Simulation summary

GaP, fluorine incorporated on the phosphorus sublattice, neutral, F relaxed off the site, like an interstitial beside a vacancy by GGA-PBEsol (remark: rough, as an atom is too loosely held to be harmonic) => on-site spring constant k_min of fluorine in the most compliant direction 1.2 eV/Å², on-site force constant of F along the intermediate principal axis 2.5 eV/Å², maximum principal value of the onsite force-constant tensor Φii of the fluorine atom 7.5 eV/Å²
3C-SiC, interstitial fluorine, charge -1 by GGA-PBEsol => diagonal element of the isotropic on-site force-constant matrix of F 14.0 eV/Å²